DFT results

crystal; symmetry; system; method; remark; result
RhPt2Ga2; P-3m1, trigonal; (0001) facet, 10.4 Å slab; mTASK; doubtful; DOS near EF (about ±0.2 eV) 0.370 states/eV per atom
SrGaBi; Pnma, orthorhombic; (010) facet, 9.7 Å slab; GGA-PBEsol; -; DOS near EF (about ±0.2 eV) 0.224 states/eV per atom
NbPt6Ni2; C2/m, monoclinic; (100) facet, 5.5 Å slab; GGA-PBEsol; -; DOS near EF (about ±0.2 eV) 1.003 states/eV per atom
Fe5Ga; C2/m, monoclinic; -; HSE; -; "DOS near EF (about ±0.2 eV) 0.347 states/eV per atom; spin polarisation of the electronic states near the Fermi level -36.63 %; maximum atom-resolved spin moment 2.998 μB"
Ti3AuAl2; Cmmm, orthorhombic; (100) facet, 3.9 Å slab; r²SCAN; -; DOS near EF (about ±0.2 eV) 1.984 states/eV per atom
CaAg3In; I4mm, tetragonal; (100) facet, 4.1 Å slab; r2SCAN+SOC; doubtful; DOS near EF (about ±0.2 eV) 0.426 states/eV per atom
Sc4Ru2PdGa; R-3m, rhombohedral; (11-20) facet, 11.4 Å slab; r²SCAN; -; DOS near EF (about ±0.2 eV) 0.607 states/eV per atom
La2PtCuGe4; Amm2; (010) surface, 10.9 Å film; N12; -; DOS near EF (about ±0.2 eV) 0.505 states/eV per atom
Ag8In; I4/mmm, tetragonal; (100) facet, 4.3 Å slab; r2SCAN+D3(BJ)-ATM; doubtful; DOS near EF (about ±0.2 eV) 0.228 states/eV per atom
Zr2Ni4InGa; P-3m1, trigonal; (10-10) facet, 3.6 Å slab; r²SCAN; -; DOS near EF (about ±0.2 eV) 0.972 states/eV per atom
Co4ZnGa3; R-3m, rhombohedral; (11-20) facet, 4.0 Å slab; HISS; doubtful: the cells may be in different spin or electronic states, so their differences needn't come from the stated change; DOS near EF (about ±0.2 eV) 0.264 states/eV per atom
Cr2Pt6B; Fm-3m; (111) surface, 4.6 Å film; optB86b-vdW+SOC; doubtful; DOS near EF (about ±0.2 eV) 1.101 states/eV per atom
La2Zn2In; P4/mbm, tetragonal; -; r²SCAN; -; DOS near EF (about ±0.2 eV) 0.857 states/eV per atom
CoNi2; C2/c, monoclinic; -; r2SCAN+rVV10; -; "DOS near EF (about ±0.2 eV) 0.888 states/eV per atom; spin polarisation of the electronic states near the Fermi level -68.93 %; maximum atom-resolved spin moment 2.012 μB"
ScZr2Zn5; I4/mmm, tetragonal; (100) facet, 4.4 Å slab; r²SCAN; -; DOS near EF (about ±0.2 eV) 0.904 states/eV per atom
Ti2Ru; Cmcm, orthorhombic; (001) facet, 11.0 Å slab; GGA-PBEsol; -; DOS near EF (about ±0.2 eV) 1.073 states/eV per atom
Pd7InSb2As2; C2/m, monoclinic; (100) facet, 8.1 Å slab; r2SCAN+D3(BJ)-ATM; -; DOS near EF (about ±0.2 eV) 0.365 states/eV per atom
PtBiSb; P213, cubic; (001) facet, 9.9 Å slab; GGA-PBEsol; -; DOS near EF (about ±0.2 eV) 0.410 states/eV per atom
CoNi2Te2; Ibam, orthorhombic; (010) facet, 15.5 Å slab; r2SCAN+rVV10; -; DOS near EF (about ±0.2 eV) 0.673 states/eV per atom
SrAu3; R-3m, rhombohedral; (11-20) facet, 7.0 Å slab; GGA-PBEsol; -; DOS near EF (about ±0.2 eV) 0.287 states/eV per atom
Li3OsO4; C2/m, monoclinic; -; GGA-PBEsol; not the ground state; "DOS near EF (about ±0.2 eV) 0.357 states/eV per atom; spin polarisation of the electronic states near the Fermi level 52.39 %; maximum atom-resolved spin moment 1.005 μB"
TiTaMoRh; F-43m, cubic; (110) facet, 6.6 Å slab; MGGAC; -; DOS near EF (about ±0.2 eV) 0.766 states/eV per atom
VMoSi; P-62m, hexagonal; (10-10) facet, 23.0 Å slab; BEEF-vdW; -; DOS near EF (about ±0.2 eV) 0.630 states/eV per atom
CrIr2; Cmcm, orthorhombic; (001) facet, 6.4 Å slab; GGA-PBEsol; -; DOS near EF (about ±0.2 eV) 0.941 states/eV per atom